{"compound": "the reaction Ru(Me-amd)2(CO)2* → Ru(Me-amd)(CO)2* + Me-amd* on Ru(0001) precovered with 1.9 Me-amd per nm²", "system": "1.59 nm² cell, Me-amd: N,N'-dimethylacetamidinate", "method": "rev-vdW-DF2", "r(Ru···N) of the scissile bond in the transition structure [angstrom]": 2.79, "absolute value of the transition-state imaginary frequency, frozen slab [cm⁻¹]": 93, "q_ads(TS), net Bader charge [e]": -1.34, "zero-point energy contribution to the forward activation barrier [eV]": -0.08}